Simulation summary

Crystal, Space group, Method, Result
cubic KNaTa2O6, No. 225, "the study of doping limits (r2SCAN, against HSE06's band edges)", p-type Fermi level limit above Ev 1.04 eV; CBM energy minus n-type Fermi-level pinning energy -0.86 eV
luzonite-type In3GaAs4, P-43m, "the study of doping limits (r2SCAN+rVV10, against HSE06's band edges)", p-type Fermi level limit above Ev -0.59 eV; CBM energy minus n-type Fermi-level pinning energy -0.96 eV
wurtzite InAs, P63mc, "the study of doping limits (r2SCAN+rVV10, against HSE06's band edges)", p-type Fermi level limit above Ev -0.78 eV; CBM energy minus n-type Fermi-level pinning energy -1.16 eV
rhombohedral KLaSe2, No. 166, "the study of doping limits (r2SCAN+rVV10, against HSE06's band edges)", p-type Fermi level limit above Ev 0.51 eV; CBM energy minus n-type Fermi-level pinning energy -0.32 eV
monoclinic TiSi17N24, No. 6, "the study of doping limits (r2SCAN, against HSE06's band edges)", p-type Fermi level limit above Ev -0.10 eV
monoclinic SrB2Se4, No. 14, "the study of doping limits (r2SCAN, against HSE06's band edges)", p-type Fermi level limit above Ev -0.20 eV; CBM energy minus n-type Fermi-level pinning energy 1.77 eV; larger of the doping-limit offsets EC − E_lim(n) and E_lim(p) − EV 1.77 eV
rhombohedral SrCaS2, No. 166, "the study of doping limits (r2SCAN, against HSE06's band edges)", p-type Fermi level limit above Ev -0.39 eV; CBM energy minus n-type Fermi-level pinning energy -1.25 eV
orthorhombic In2AlP3, No. 36, "the study of doping limits (r2SCAN, against HSE06's band edges)", p-type Fermi level limit above Ev -0.40 eV; CBM energy minus n-type Fermi-level pinning energy -0.27 eV; larger of the doping-limit offsets EC − E_lim(n) and E_lim(p) − EV -0.27 eV
orthorhombic InAlN2, No. 33, "the study of doping limits (r2SCAN+rVV10, against HSE06's band edges)", p-type Fermi level limit above Ev 0.21 eV; CBM energy minus n-type Fermi-level pinning energy -1.34 eV; larger of the doping-limit offsets EC − E_lim(n) and E_lim(p) − EV 0.21 eV
BaAu2O4, Cmmm, "the study of doping limits (r2SCAN, against HSE06's band edges)", p-type Fermi level limit above Ev 0.82 eV; CBM energy minus n-type Fermi-level pinning energy -0.09 eV
rhombohedral Ca2MgSe2F2, No. 166, "the study of doping limits (r2SCAN, against HSE06's band edges)", p-type Fermi level limit above Ev 0.03 eV; CBM energy minus n-type Fermi-level pinning energy 0.98 eV; larger of the doping-limit offsets EC − E_lim(n) and E_lim(p) − EV 0.98 eV
Cs2PdS, Cmcm, "the study of doping limits (r2SCAN, against HSE06's band edges)", p-type Fermi level limit above Ev -1.80 eV; CBM energy minus n-type Fermi-level pinning energy 0.58 eV
Cd2TeI2, I-4m2, "the study of doping limits (r2SCAN+rVV10, against HSE06's band edges)", "p-type Fermi level limit above Ev 0.54 eV; CBM energy minus n-type Fermi-level pinning energy 0.06 eV; lower of the two doping limits, each measured into the gap from its band edge 0.06 eV"
tetragonal SnSiO4, No. 141, "the study of doping limits (r2SCAN, against HSE06's band edges)", p-type Fermi level limit above Ev 1.67 eV; CBM energy minus n-type Fermi-level pinning energy -1.06 eV
pyrochlore Y2Pt2O7, -, "the study of doping limits (r2SCAN, against HSE06's band edges)", p-type Fermi level limit above Ev -0.83 eV; CBM energy minus n-type Fermi-level pinning energy 0.13 eV
orthorhombic InGa3Sb4, No. 31, "the study of doping limits (r2SCAN, against HSE06's band edges)", p-type Fermi level limit above Ev -0.93 eV; CBM energy minus n-type Fermi-level pinning energy -0.41 eV